- hydroxylated monoclinic ZrO2(-111), with 4.5 bridging OH per nm², reaction O-H* + MoCl5 → O-MoCl4* + HCl at a full inhibitor layer of bis(dimethylamino)dimethylsilane (bound by SiMe2(NMe2)2 + H* → SiC4H12N* + C2H7N; 2.3 per nm²), 1.33 nm² cell: optB88-vdW//r²SCAN+rVV10 (remark: not checked against measurements; a structure isn't fully relaxed; from a constrained structure, not a true saddle; the reference layer relaxed to a lower form) apparent activation energy relative to the separated reactants 2.82 eV, activation energy from the adsorbed state 3.39 eV, inhibitor-induced shift in transition-state energy (inhibited minus uninhibited surface, each at its best site) 4.70 eV
- bare Ru(0001), one impact of a neutral 5 eV H atom, incident along the normal, aimed at a point 0.1 Å from the highest Ru atom, on a line that passes 0.10 Å from Ru at the top and 1.48 Å from Ru 2.0 Å below the top, slab at 0 K, at the moment of the greatest force on the projectile: RPBE on r²SCAN geometries (remark: not checked against measurements; one trajectory, not a mean; leaves out the loss to the electrons, which may be larger) potential energy V (zero for the slab at rest with the projectile far away) 5.27 eV
- amorphous Si3N4 with 4.3 NH2 and 4.3 NH per nm², reaction N-H* + Ru(EtCp)(NC4H4) → N-Ru(EtCp)* + pyrrole (Ru(EtCp)(NC4H4) = (ethylcyclopentadienyl)(pyrrolyl)ruthenium) at a full inhibitor layer of acetic acid (bound by AcOH + NH2* → C2H3O2* + NH3; 4.3 per nm²), less one molecule per cell,, 1.16 nm² cell: r²SCAN+rVV10 (remark: not checked against measurements; its edge-sharing tetrahedra may be unusually reactive; one patch of a glass that a learned potential made; the slab has a lower form) apparent activation energy relative to the separated reactants 1.03 eV, activation energy from the adsorbed state 2.08 eV, inhibitor-induced shift in transition-state energy (inhibited minus uninhibited surface, each at its best site) 0.75 eV, E(adsorbed products) − E(separated reactants) 0.92 eV, ΔE<sub>r</sub> for non-interacting reactants going to non-interacting products 2.03 eV
- interstitial O near the interface of SiO2 on Si(001) under 1.5% biaxial compression, 6.0 Å into the amorphous SiO2 from interface 1, bonded to 2 Si at charge 0, bonded to 2 Si at charge -2, Fermi level at the VBM of Si, against O2 molecules: HISS (remark: one site in one model; the defect moves or rebonds away from this site; not checked against measurements) ΔE<sub>f</sub>, charge state 0 1.17 eV
- gaseous AlCl2(Me-amd), name: dichloro(N,N'-dimethylacetamidinato)aluminium: ωB97M-V//ωB97X-D3(BJ) nitrogen 2p content of the orbital vacated by vertical electron removal 85 %, hydrogen 1s content of the orbital vacated by vertical electron removal 10 %, root-mean-square orbital radius r<sub>rms</sub> of the electron removed by vertical ionization 1.8 Å
- CH<sub>3</sub>N(C)CHCN(CH)CH<sub>3</sub>/Co(0001) adsorption system: optB88-vdW//rev-vdW-DF2 (remark: the same calculation in rev-vdW-DF2 missed its lab check) E<sub>form</sub> (ref. CH<sub>4</sub>(g), NH<sub>3</sub>(g), H<sub>2</sub>(g)) 7.05 eV
- 4H-polytype SiC, (000-1) surface with bilayer steps, remaining dangling bonds terminated by H, reaction Si2H6(g) → SiH3* + SiH3* (dissociative adsorption; SiH3 goes to the C atom and SiH3 to the Si atom) at an atom of a step's edge and a top atom bonded to it (bare Si and bare C), 2.62 nm² supercell: RPBE//r²SCAN+rVV10 (remark: r2SCAN+rVV10 missed its lab check on barriers) activation barrier relative to the adsorbed state 0.07 eV, TS energy vs. separated reactants 0.37 eV, overall energy barrier (largest rise from any state to a later one) 0.37 eV
- HF* → F* + H* on Ir(111): harmonic transition-state theory on rev-vdW-DF2 (remark: this method missed its lab check on barriers) log10(k<sub>1</sub>/s⁻¹), forward step, T = 200 °C 7.0, log10(k<sub>1</sub>/s⁻¹), forward step, T = 300 °C 7.7, log10(k<sub>1</sub>/s⁻¹), forward step, T = 400 °C 8.2, log₁₀(k_−1/s⁻¹), reverse step, per site with θ = 1 for each reacting adsorbate, T = 300 °C 8.2, log10 of the reactive sticking coefficient at 300 °C -4.4
- InGaZnO<sub>4</sub> (amorphous), Ga atom (bonded to 6 O; 2.42 Å from the defect) at interstitial H (charge +1; as a hydroxyl; nearest metals In at 2.3 Å, Ga at 2.4 Å, In at 2.5 Å, Ga at 2.6 Å and Ga at 2.9 Å): DFT (r2SCAN) (remark: such values missed their lab check; a learned potential made the glass) gallium-71 quadrupolar coupling C_Q 6.3 MHz, asymmetry parameter of the nuclear quadrupole interaction 0.44
- aqueous Si–N hydrolysis of the Si(NH<sub>2</sub>)<sub>3</sub>-N(SiH<sub>3</sub>)<sub>2</sub> cluster model of SiN_x with water as the attacking species, in neat water with 3 additional explicit waters, associative route: ωB97M-V/C-PCM//B3LYP-D4 (remark: this method missed its lab check; the change with temperature is unreliable; probably overstates the barrier, as another protonated group would leave first; ωB97M-V's Si-N barriers are far below those from measured etch rates) log10 k (Eyring, per bond, k in s⁻¹, 80 °C, pure water) -1.6, log10 k (Eyring, per bond, k in s⁻¹, 160 °C, pure water) -0.6
- YPd in Cmcm, #63, r2SCAN-relaxed structure, a < c < b: r²SCAN + spin-orbit coupling + Boltzmann transport with a constant relaxation time (remark: the same calculation in r2SCAN missed its lab check on Hall coefficients for a constant mean free path; the mean Hall coefficient's sign depends on the scattering that is assumed; so anisotropic that a polycrystal's value can lie far from the mean) initial slope dρ_H/dB of the ordinary Hall resistivity for B ∥ a at 295 K (negative if electron-like) -0.581 ×10⁻¹⁰ m³/C, ordinary Hall coefficient R<sub>0</sub> at 295 K in a weak field parallel to b (negative for electron-like carriers) 0.272 ×10⁻¹⁰ m³/C, normal Hall coefficient at 295 K in a weak magnetic field parallel to c (negative for n-type conduction) -0.599 ×10⁻¹⁰ m³/C, ordinary Hall coefficient R<sub>0</sub> in the weak-field limit at 295 K, averaged over directions (negative for electron-like carriers) -0.303 ×10⁻¹⁰ m³/C
- amorphous SiO<sub>2</sub> with 4.1 OH/nm², Si2Cl6 adsorbed on a full inhibitor layer of (dimethylamino)trimethylsilane (bound by SiMe3(NMe2) + H* → SiC3H9* + C2H7N; 2.8 per nm²), less one molecule per cell,, surface cell area 1.45 nm²: rev-vdW-DF2//r²SCAN+rVV10 (remark: not checked against measurements; one patch of a glass that a learned potential made; the slab has a lower form) energy of molecular adsorption, with negative values meaning bound -0.51 eV
- hexagonal La<sub>2</sub>O<sub>3</sub>, complex formed by a nitrogen substitutional on oxygen and interstitial hydrogen, lowest-energy configuration for each charge state: DD-r²SCAN (remark: the pair may not be bound; not checked against measurements) lowest eigenvalue of the elastic dipole tensor in charge state -2, with the Fermi level at the VBM (positive for lattice expansion) 4.0 eV, intermediate principal double-force moment of the defect (elastic dipole, positive = expansive), charge -2, Fermi level at the top of the valence band 9.0 eV, largest principal elastic dipole component, q = -2, Fermi level referenced to and set at the VBM (positive sign for lattice dilation) 9.0 eV
- interfacial Ni in the Mo(110)/Si<sub>3</sub>N<sub>4</sub>(0001) coincidence interface (beta polymorph of Si<sub>3</sub>N<sub>4</sub>), substituting for Mo 1.2 Å from the interface plane, one solute atom per 1.05 nm², matched at 15:2 surface cells, rotated by 19.5°, Si<sub>3</sub>N<sub>4</sub> strained by 3.6% and 1.5%: DFT (r2SCAN) (remark: not checked against measurements; an idealized interface, with no sites tried inside the Si3N4) solute binding energy relative to a substitutional site in bulk Mo, negative if bound -1.70 eV
- the gas-phase reaction Li(EtCp) → Li + EtCp: a collision-limit estimate on ωB97M(2)//PBE0-D3(BJ) (remark: not checked against measurements) maximum possible log10 k∞ at 200 °C, k∞ in s⁻¹ -20.8, maximum possible log10 k∞ at 300 °C, k∞ in s⁻¹ -14.2, maximum possible log10 k∞ at 400 °C, k∞ in s⁻¹ -9.5
- monoclinic (P21/c) ZrO2 with Ge on 6.25% of the cation sites, stress-free, one quasi-random Zr30Ge2O64 cell: r²SCAN+rVV10 orientationally averaged static dielectric constant, clamped cell 19.7, minimum principal static dielectric constant (clamped, constant strain) 16.7, intermediate principal static dielectric constant at constant strain 20.3, highest principal component of the static clamped-strain permittivity 22.3
- wurtzite GaN in P6<sub>3</sub>mc, #186, complex formed by a cadmium substitutional on gallium and a nitrogen vacancy, total magnetic moment 0 μB for q = +2 and 1 μB for q = +1: HISS (remark: one charge is never the lowest (negative U); such values missed their lab check) PL FWHM (0 K, electron capture, initial charge +2) 0.40 eV
- decomposition of chemisorbed or physisorbed SiFN(CH<sub>3</sub>)<sub>2</sub> to surface-bound SiN(CH<sub>3</sub>)<sub>2</sub> and F on Co/Si-terminated CoSi(100): harmonic transition-state theory on RPBE//rev-vdW-DF2 log10(k<sub>1</sub>/s⁻¹), forward step, T = 200 °C 4.9, log10(k<sub>1</sub>/s⁻¹), forward step, T = 300 °C 6.3, log10(k<sub>1</sub>/s⁻¹), forward step, T = 400 °C 7.3, log₁₀(k_−1/s⁻¹), reverse step, per site with θ = 1 for each reacting adsorbate, T = 300 °C 10.7
- 2H-MoS<sub>2</sub> in P6<sub>3</sub>/mmc, #194, chlorine substitutional on sulfur, dopant-favourable growth limit, (Δμ_Cl, Δμ_S) = (-1.92, -1.49) eV with respect to the elements: r²SCAN+rVV10 with HSE06 band edges (remark: not checked against measurements) E<sub>form</sub> at the VBM (q = +1) 0.46 eV, E<sub>form</sub> at the VBM (q = 0) 1.45 eV, E<sub>form</sub> at the VBM (q = -1) 2.87 eV, defect formation energy with E<sub>F</sub> halfway between the VBM and CBM 1.20 eV
- gas-phase reaction V(OEt)4 + NH3 → V(NH2)(OEt)3 + EtOH: r²SCAN-D4//PBE0-D3(BJ) (remark: not checked against measurements; the saddle lies below the separated products; the barrier from the reactants' complex may be much higher) single-step enthalpy barrier at 298 K from separated reactants 44.9 kJ mol⁻¹
- two-atom system of uncharged Ti and Br in free space, lowest state found, E(AB) − E(A) − E(B): scalar-relativistic PBE0 (remark: not checked against measurements) interatomic potential at 1.2 Å 51.45 eV, interatomic potential at 1.3 Å 33.37 eV, interatomic potential at 1.4 Å 20.92 eV, interatomic potential at 1.5 Å 12.50 eV, interatomic potential at 1.6 Å 6.764 eV, interatomic potential at 1.8 Å 0.288 eV
- gaseous SiOF⁺, cation of: fluorooxosilicon: ωB97M-V//ωB97X-D3(BJ) multiplicity of the most stable spin state 1
- electron-induced cleavage of a free Ti(NH<sub>2</sub>)<sub>4</sub> molecule into neutral Ti(NH<sub>2</sub>)<sub>3</sub>, the NH<sub>2</sub>⁺ fragment ion and 2 outgoing electrons: B2GP-PLYP-D3(BJ)//ωB97X-D3(BJ) (remark: not checked against measurements) thermodynamic threshold energy at 0 K 14.81 eV
- Al<sub>4</sub>Ca in I4/mmm, #139, Al excess of 0.2 at.%: RPBE + dilute-defect thermodynamics (remark: the same calculation in r2SCAN missed its lab check on diffusion in compounds) total effective activation energy (vacancy formation plus migration) for diffusion perpendicular to the c axis by Al vacancies at 300 °C 0.82 eV, E<sub>a</sub> = E<sub>f</sub> + E<sub>m</sub> for diffusion in the ab plane mediated by Ca antisite-vacancy pairs at 300 °C, effective value 4.08 eV, basal-plane apparent activation energy for diffusion by the Al interstitial mechanism at 300 °C, formation plus migration 1.99 eV